DFT results

tin zirconium selenide Sn₃ZrSe₈ (space group P3̄m1) / PBE+D3(BJ) / density: 5.901 g/cm³ / mean distance to the nearest neighbour: 2.718 Å / lattice constant a: 3.814 Å / lattice constant c: 24.10 Å / mean distance from the Zr site to its 6 nearest neighbours: 2.702 Å